monoclinic In3La6PSe2 in C2/m, No. 12 / DFT (r2SCAN) / crystallographic density Dx: 5.983 g/cm3 / mean nearest-neighbour (NN) spacing: 3.019 angstrom / lattice parameter along the a axis: 20.49 angstrom / length of lattice vector b: 4.356 angstrom / unit-cell parameter c: 9.147 angstrom / β angle of the conventional unit cell: 111.7 °